Computed values

Q: What does r2SCAN give for TiNiPtIn (F-43m)?
A: The nearest neighbours (Ni–In) is 2.72 Å, the nearest neighbours (Ti–Ni) is 2.72 Å and the nearest neighbours (Ti–Pt) is 2.72 Å.

Task: estimate the r²SCAN+rVV10 result for C20H18I2N2O6Pd (P-1).
Answer: nearest neighbours (Pd–I) 2.62 Å